Task: estimate the HSE06+BSE result for BaCdH₄F₈ (F222) (at the lattice parameters of SrCdH₄F₈).
Answer: binding energy of the lowest direct exciton 1.784 eV, energy of the lowest bright exciton 6.830 eV and refractive index at 589 nm with excitons 1.510

Task: estimate the DFT-PBEsol result for BaLiSi (P6₃/mmc).
Answer: calculated band gap 0.00 eV

Task: estimate the DFT-PBEsol result for Pd₂AgSn (P4/mmm) (remark: without LO-TO splitting).
Answer: highest zone-center phonon 189 cm-1

Q: What does rVV10 give for C₄H₈N₂O₂Se (P1̄) (uniaxially strained by +3% along [010], zero transverse strain)?
A: The calculated smallest direct gap is 2.327 eV.

Task: estimate the HLE17 result for C₃H₆N₈ (P1̄) (at 3 GPa).
Answer: calculated smallest direct gap 4.265 eV

Q: What does DFT-PBEsol give for Co₄PtPd₄ (I4/mmm)?
A: The density of states within about 0.2 eV of the Fermi level is 0.852 states/eV per atom, the spin polarisation near the Fermi level is -52.38 % and the largest spin moment on one atom is 1.878 μB.

Q: What does DFT-HSE06 give for PtTi (Pnma)?
A: The calculated band gap is 0.00 eV.

Task: estimate the r2SCAN+D3(BJ) result for C8H26Al2N4 (P-1) (at 6 GPa).
Answer: electron effective mass 1.37 m_e

Task: estimate the DFT-PBEsol result for NaLi₂AcP₂ (P3̄m1).
Answer: bulk modulus 53 GPa

Task: estimate the MACE-MPA-0 (machine-learned potential) result for Ti₂NiAl₃ (R3̄m).
Answer: lowest optical phonon at the zone centre (negative if imaginary) 80.92 cm⁻¹

Task: estimate the DFT (LDA) result for MoRh (P4/mmm) (-2.4% biaxial strain parallel to (001)).
Answer: calculated band gap 0.00 eV
Measurements on unstrained MoRh (phase not stated) find a band gap of 0 eV (a metal, no gap).

Q: What does DFT-PBEsol give for LiBa4TaNb2O12 (I4/mmm)?
A: The calculated band gap is 2.50 eV.